First-principles data

r2SCAN+U gives Cr2SnGeO8 in C2/m an elastic modulus c44 of 136 GPa, an elastic modulus c55 of 119 GPa, an elastic modulus c66 of 46.2 GPa, an elastic modulus c15 of 8.1 GPa, an elastic modulus c25 of -3.4 GPa and an elastic modulus c35 of 3.1 GPa.